Computed values

With HSE06, we obtain for a substitutional Cr impurity at the Al site in alpha-Al$_{2}$O$_{3}$ (charge -2, spin 5/2, about C3 symmetry, nucleus: Al with 6 O at 1.78 to 2.02 Å, 3.01 Å from the atom with the most spin, mean of 3 alike) (remark: the isotropic part lacks core polarization) a ²⁷Al principal hyperfine constant A$_{ii}$ (smallest in magnitude) of 0.02 MHz, a ²⁷Al principal hyperfine constant A$_{ii}$ (middle in magnitude) of 0.34 MHz and a ²⁷Al principal hyperfine constant A$_{ii}$ (largest in magnitude) of 2.22 MHz.